Calculated properties

F4H2KRb (space group I422), under 8 GPa pressure | DFT-r2SCAN | change in volume -15.74 %
GaAlBP3 (space group P3m1), at 8 GPa | DFT-r2SCAN | change in volume -6.675 %
ZrO2 (space group P42/nmc), at 5 GPa | DFT-r2SCAN | change in volume -2.514 %
MgCd5S2Te4 (space group P3m1), at 6 GPa | DFT-HSE06 | change in volume -10.33 %
B3As2Sb (space group I-4m2), at 10 GPa | DFT-r2SCAN | change in volume -6.626 %
Al4As3In3P4 (space group R3m), under 4 GPa pressure | DFT-HSE06 | change in volume -4.737 %
Pb3S2Se (space group I4/mmm), under 4 GPa pressure | DFT-HSE06 | change in volume -6.187 %
KLaO2 (space group R-3m), under 5 GPa pressure | DFT-PBEsol | change in volume -6.181 %
boron nitride (space group P-6m2), under 1.5 GPa pressure | r2SCAN+rVV10 | change in volume -3.213 %
GeSi5Sn4 (space group R3m), under 2 GPa pressure | DFT-r2SCAN | change in volume -2.816 %
Ga4SeTe3 (space group P3m1), under 4.5 GPa pressure | r2SCAN+D3(BJ) | change in volume -10.90 %
Ni4Au (space group R-3m), at 8 GPa | DFT-r2SCAN | change in volume -3.773 %
La2O5Te2Zr2 (space group I4/mmm), under 12 GPa pressure | DFT-HSE06 | change in volume -12.95 %
FeOPdTe (space group P4/nmm), under 3 GPa pressure | DFT-PBEsol | change in volume -2.624 %
GaAl2N3 (space group P4/nmm), at 10 GPa | DFT-r2SCAN | change in volume -3.441 %
Al2GaSb3 (space group P3m1), under 2 GPa pressure | DFT-r2SCAN | change in volume -3.293 %